Within rev-vdW-DF2, the reaction Ru(C2H5)Cp(CO)2* → Ru(cyclo[CCHCHCHCH])(C2H5)(CO)2* + H* on Ru(10-15) precovered with 8.9 NH per nm² (A = 1.69 nm²) is found to have a length of the breaking C-H bond in the transition state of 1.49 Å, an absolute value of the transition-state imaginary frequency, frozen slab of 844 1/cm, a transition-state net Bader charge of the adsorbate of -0.83 e and a zero-point vibrational energy correction to the forward reaction barrier of -0.22 eV.
Within rev-vdW-DF2, the reaction CHOH* → COH* + H* on N/Ti-terminated TiN(100) is found to have a length of the breaking C-H bond in the transition state of 2.07 Å, an absolute value of the transition-state imaginary frequency, frozen slab of 337 1/cm, a transition-state net Bader charge of the adsorbate of -0.32 e and a zero-point vibrational energy correction to the forward reaction barrier of -0.16 eV.
Within rev-vdW-DF2, the reaction CH3CHCH2* → CH3CCH2* + H* on N-terminated ε-TaN(10-11) is found to have a length of the breaking C-H bond in the transition state of 1.44 Å, an absolute value of the transition-state imaginary frequency, frozen slab of 574 1/cm, a transition-state net Bader charge of the adsorbate of -0.91 e and a zero-point vibrational energy correction to the forward reaction barrier of -0.13 eV.
Within rev-vdW-DF2, the loss of one H atom from adsorbed CH3C(CH2)O to the Mo(110) surface, leaving CH3C(CH)O* and H* is found to have a length of the breaking C-H bond in the transition state of 1.56 Å, an absolute value of the transition-state imaginary frequency, frozen slab of 1052 1/cm, a transition-state net Bader charge of the adsorbate of -1.18 e and a zero-point vibrational energy correction to the forward reaction barrier of -0.13 eV.